DFT-r2SCAN gives the point defect H_O in η-carbide-type Ti4Cu2O (1 out of 4) a substitution energy of 5.64 eV.
SevenNet-l3i5 (machine-learned potential) gives the point defect S_Cl in Cu2Te2O5Cl2 (space group P-4, No. 81) (1 out of 8) (remark: not the ground state) a substitution energy of 1.75 eV.
r²SCAN+D3(BJ) gives Cd substituting for Ti in rock-salt TiC (space group Fm-3m) (1 in 16) a substitution energy of 7.71 eV.
r²SCAN+rVV10 gives the point defect C_Se in stannite-type Cu2ZnSnSe4 (1 out of 16) a substitution energy of 3.95 eV.
MACE-MPA-0 (machine-learned potential) predicts that the point defect S_P in In6PAs2Sb3 (space group P3m1, No. 156) (1 out of 4) has a substitution energy of -0.39 eV.
rev-vdW-DF2 predicts that the point defect In_Sn in BaSnO3 (space group Imma, No. 74) (1 out of 6) (remark: doubtful: it includes the strain energy of another functional's geometry) has a substitution energy of 1.63 eV.
DFT-PBEsol gives Pt substituting for Ru in TiRu4Al3 (space group I4/mmm) (1 in 16) a substitution energy of -1.32 eV.
MACE-MPA-0 (machine-learned potential) gives the point defect Sc_Zr in Ba2ZrTiO6 (space group Fm-3m, No. 225) (1 out of 4) a substitution energy of 1.22 eV.